vdW-DF gives C₆H₄F₈N₂O₆ [P1̄, triclinic] (remark: doubtful: it includes the strain energy of another functional's geometry) a formation enthalpy of -0.76 eV atom⁻¹.
PET-MAD-S 1.6 (machine-learned potential) gives BaPbPCl [R3m] a formation enthalpy of -1.43 eV atom⁻¹.
r²SCAN+rVV10 gives Pt₅Al₆ [Immm, orthorhombic] a formation enthalpy of -0.97 eV atom⁻¹.
HSE06 gives CdSnP₂ [P4̄m2, tetragonal] (remark: doubtful: it includes the strain energy of another functional's geometry) a formation enthalpy of -0.12 eV atom⁻¹. Measurements on CdSnP2 (I-42d) find a formation enthalpy of -89.8 kJ/mol.
r²SCAN+D3(BJ) predicts that Hf₃Zr₂SSe₉ [P3m1, trigonal] has a formation enthalpy of -1.60 eV atom⁻¹.
SevenNet-l3i5 (machine-learned potential) gives Ag₂Pd₂SbAs [P4mm, tetragonal] a formation enthalpy of -0.15 eV atom⁻¹.
r2SCAN gives K₂SrZn₂Se₃S [P1̄, triclinic] a formation enthalpy of -1.40 eV atom⁻¹.
r2SCAN predicts that ScV₂B₆ [P6/mmm, hexagonal] has a formation enthalpy of -0.84 eV atom⁻¹.
LDA gives SrCu₂S₂ [P3̄m1, trigonal] (remark: doubtful: it includes the strain energy of another functional's geometry) a formation enthalpy of -1.04 eV atom⁻¹.
MS2 predicts that LaAgSe [P4/nmm] (remark: doubtful: it includes the strain energy of another functional's geometry) has a formation enthalpy of -0.88 eV atom⁻¹.
SevenNet-l3i5 (machine-learned potential) gives Zr₂Ta₂CN₃ [Imm2, orthorhombic] a formation enthalpy of -0.92 eV atom⁻¹.
SOGGA11 predicts that Lu₃NbO₇ [Pnma, orthorhombic] has a formation enthalpy of -2.88 eV atom⁻¹.
PBEsol predicts that Ta4ReWTiMn [Pmm2] has a formation enthalpy of -0.17 eV atom⁻¹.
SCAN predicts that Li₂LaRuO₆ [Fm3̄m, cubic] has a formation enthalpy of -1.69 eV atom⁻¹.
r2SCAN gives SnSi₈C [R3m, rhombohedral] a formation enthalpy of 0.30 eV atom⁻¹.
SevenNet-0 (machine-learned potential) gives NiAs-type TiS a formation enthalpy of -1.44 eV atom⁻¹. In experiments on it, the formation enthalpy is -271.96 kJ/mol (NiAs type, 298 K).